Computed values

Formula & Case & Functional & Remark & C 1s binding energy (referenced to the vacuum level of the adsorbate-free surface, calibrated to one measured line) [eV] \\
\hline
a-SiO2 functionalized with OH at 4.1 groups/nm² & C atom (bonded to H and 2 C; one of 4 alike) of intact adsorbed MgCp2, adsorbed at an areal density of 0.69/nm² & r2SCAN ΔSCF on r2SCAN+rVV10 geometries & its lab check passed, but had no case like this; one small patch, and a learned potential made the glass; the surface is metastable, as it has a lower form; partly dissociated, with a bond stretched by over 18% & 288.72 \\